Calculated properties

At the r²SCAN level, ZrHfC (C2/m) shows a C_abs/V of a small sphere in water (400–700 nm) of 15 μm²/μm³ and a C_abs/V of a small sphere in water (700–1350 nm) of 8.8 μm²/μm³.
According to r²SCAN, Pt2Sc2La2O (I4/mmm) has a C_abs/V of a small sphere in water (400–700 nm) of 23 μm²/μm³ and a C_abs/V of a small sphere in water (700–1350 nm) of 7.4 μm²/μm³.
According to r²SCAN, MgTa4Rh5 (P4/mmm) has a C_abs/V of a small sphere in water (400–700 nm) of 13 μm²/μm³ and a C_abs/V of a small sphere in water (700–1350 nm) of 5.7 μm²/μm³.
According to r²SCAN, IrV (Cmmm) has a C_abs/V of a small sphere in water (400–700 nm) of 6.7 μm²/μm³ and a C_abs/V of a small sphere in water (700–1350 nm) of 2.7 μm²/μm³.
According to r²SCAN, HgYb (Pm-3m) has a C_abs/V of a small sphere in water (400–700 nm) of 22 μm²/μm³ and a C_abs/V of a small sphere in water (700–1350 nm) of 4.7 μm²/μm³.
At the r²SCAN level, BiPd3 (Pmma) shows a C_abs/V of a small sphere in water (400–700 nm) of 17 μm²/μm³ and a C_abs/V of a small sphere in water (700–1350 nm) of 4.2 μm²/μm³.
According to r²SCAN, Zn3Pd2Zr (P4mm) has a C_abs/V of a small sphere in water (400–700 nm) of 24 μm²/μm³ and a C_abs/V of a small sphere in water (700–1350 nm) of 4.6 μm²/μm³.
At the r²SCAN level, Zr2B3 (Cmcm) shows a C_abs/V of a small sphere in water (400–700 nm) of 13 μm²/μm³ and a C_abs/V of a small sphere in water (700–1350 nm) of 5.7 μm²/μm³.